{"formula": "Au3Ag2", "sg": "P4/m", "case": "(110) surface, 9.0 Å film", "xc": "LDA", "remark": "doubtful", "work function [eV]": 4.74}
{"formula": "Cr2Fe", "sg": "No. 69", "xc": "PBEsol+DMFT", "largest lasting moment of a d shell in the paramagnet [μB]": 1.387, "largest instantaneous moment of a d shell [μB]": 2.162, "mass enhancement of the quasiparticles": 2.850}
{"formula": "Ag2Br2Cl3Cs3", "sg": "No. 139", "xc": "PET-OMat-S (machine-learned potential)", "volume [Å³ per atom]": 38.5}
{"formula": "Cs2F6Pb", "sg": "No. 164", "case": "(11-20) face, slab thickness = 9.6 Å", "xc": "HSE06", "calculated band gap [eV]": 5.61}
{"formula": "CdF4Ni", "case": "(010)-oriented slab, thickness ≈ 10 Å, indexed as {110} in the underlying tetragonal cell, Cl substituted for the outermost F", "xc": "HSEsol", "largest spin moment on one atom [μB]": 1.791}
{"formula": "AsN2SZr4", "sg": "No. 187", "case": "neutral N_i, 32-atom simulation cell", "xc": "HSE06", "density of states within about 0.4 eV of the Fermi level [states/eV per atom]": 0.333}
{"formula": "Hf2Se2Te4Ti", "sg": "No. 12", "xc": "MACE-MPA-0 (machine-learned potential)", "remark": "doubtful: it includes the strain energy of another functional's geometry", "formation energy [eV per atom]": -0.97}
{"formula": "B3Ir", "sg": "No. 187", "xc": "SG4", "volume [Å³ per atom]": 8.4}
{"formula": "Cl6InLi2Rb", "sg": "No. 148", "case": "(11-20) face, slab thickness = 12.7 Å", "xc": "PBEsol", "surface energy [J/m²]": 0.21}
{"formula": "ordered Sn0.5Si0.125Ge0.375", "sg": "No. 25", "case": "neutral V_Ge (next to 2 Ge and 2 Sn), 32-atom simulation cell", "xc": "PBEsol", "density of states within about 0.4 eV of the Fermi level [states/eV per atom]": 0.249}
{"formula": "AgCo2Sc5", "sg": "No. 69", "xc": "PBEsol", "density of states within about 0.4 eV of the Fermi level [states/eV per atom]": 1.011}
{"formula": "CoPt5", "sg": "No. 189", "case": "(10-10) face, slab thickness = 12.3 Å", "xc": "HISS", "calculated band gap [eV]": 0.00}
{"formula": "Sc4CSe2S", "sg": "Cmmm", "xc": "HISS", "density of states within about 0.4 eV of the Fermi level [states/eV per atom]": 0.253, "shear modulus (Hill average) [GPa]": 71.17, "Young's modulus (Hill average) [GPa]": 174.1, "energy of mixing from Sc4CSe3 and Sc4CS3 in the Cmmm structure [meV/atom]": 65.35, "Poisson's ratio (Hill average)": 0.223, "longitudinal speed of sound in a polycrystal [km/s]": 6.692}
{"formula": "MnRh4Ti5", "sg": "No. 123", "case": "(101) face, slab thickness = 8.7 Å", "xc": "PBEsol", "work function [eV]": 3.82}
{"formula": "HTe2V", "sg": "No. 160", "xc": "r2SCAN+D3(BJ)", "remark": "doubtful", "hole mass (harmonic mean over directions) [m_e]": 0.465}
{"formula": "LuPd2Si", "sg": "No. 62", "case": "(100) face, slab thickness = 3.6 Å", "xc": "HSE06", "calculated band gap [eV]": 0.00}
{"formula": "AgCu5Sn2", "sg": "Pmm2", "case": "Sb substituting for Sn (site 2 of 2), 25% Sb", "xc": "LDA", "density of states within about 0.4 eV of the Fermi level [states/eV per atom]": 0.249}
{"formula": "Nb9S8Se", "sg": "No. 160", "case": "pair in the far arrangement", "xc": "SCAN+rVV10", "remark": "doubtful: it includes the strain energy of another functional's geometry", "interaction energy of the pair (negative for attraction) [eV]": -0.051}
{"formula": "FeIrTi2", "sg": "No. 123", "case": "Ru_Fe, on 1 of 8 sublattice sites", "xc": "PBEsol", "density of states within about 0.4 eV of the Fermi level [states/eV per atom]": 0.780, "spin polarisation near the Fermi level [%]": 30.05, "net spin moment of the cell [μB]": 4.583, "largest spin moment on one atom [μB]": 0.986}
{"formula": "AlCaGaZn2", "case": "(100)-oriented slab, thickness ≈ 10 Å, indexed as {100} in the underlying tetragonal cell, Sn substituted for the outermost Al", "xc": "LDA", "density of states within about 0.2 eV of the Fermi level [states/eV per atom]": 0.407}
{"formula": "Al2Ga2Mg", "sg": "No. 139", "case": "(100) face, slab thickness = 6.2 Å", "xc": "HISS", "calculated band gap [eV]": 0.00}
{"formula": "LaN2OTa", "sg": "No. 11", "case": "Ge_N (4-fold site), on 1 of 12 sublattice sites", "xc": "r2SCAN+D3(BJ)", "net spin moment of the cell [μB]": 1, "largest spin moment on one atom [μB]": 0.293}
{"formula": "ordered W0.5Mo0.5Ge0.25Si1.75", "sg": "No. 8", "xc": "r2SCAN", "lattice constant a [Å]": 9.084, "lattice constant b [Å]": 9.110, "lattice constant c [Å]": 4.541}
{"formula": "Heusler AlCo2Ta", "case": "Ni_Co, on 1 of 16 sublattice sites", "xc": "MACE-MPA-0 (machine-learned potential)", "substitution energy [eV]": 0.13}
{"formula": "Al5AsInN5", "sg": "No. 156", "case": "S_N (site 1 of 5), on 1 of 15 sublattice sites", "xc": "HSE06", "substitution energy [eV]": 1.85}
{"formula": "Au2Mg3Zn2", "sg": "No. 65", "xc": "r2SCAN+SOC", "density of states within about 0.2 eV of the Fermi level [states/eV per atom]": 0.265}
{"formula": "Sc3In3AlN7", "sg": "R3m", "xc": "evGW0@r2SCAN", "calculated widest gap near the Fermi level [eV]": 2.284, "calculated gap between filled and empty levels [eV]": 2.284}
{"formula": "Mg5Zn4Al4", "sg": "P-1", "case": "neutral Al-on-Zn antisite, 26-atom cell, from the pure elements", "xc": "PET-MAD-S 1.6 (machine-learned potential)", "formation energy [eV]": 0.43}
{"formula": "LiRhSnZr", "sg": "No. 216", "case": "Ni_Rh, on 1 of 8 sublattice sites", "xc": "r2SCAN+rVV10", "substitution energy [eV]": 1.87}
{"formula": "CNNbTi", "sg": "No. 109", "xc": "PBEsol", "volume [Å³ per atom]": 10.2}
{"formula": "MnPt6Ti5", "sg": "No. 71", "case": "(001) face, slab thickness = 17.6 Å", "xc": "r2SCAN", "remark": "doubtful", "mean distance to the nearest neighbour [Å]": 2.728, "distance between the film's outermost nuclei [Å]": 16.27, "shortest distance between two atoms [Å]": 2.652}
{"formula": "AgIn2SbTe2", "sg": "Cmc21", "case": "(110) surface, 13.7 Å film", "xc": "HISS", "remark": "doubtful: it includes the strain energy of another functional's geometry", "surface energy [J/m²]": 0.22}